First-principles data

compound; symmetry; method; E_surf [J/m^2]
(210) CaPb₃Se₄ surface; Pm3̄m, #221; r²SCAN+rVV10; 0.54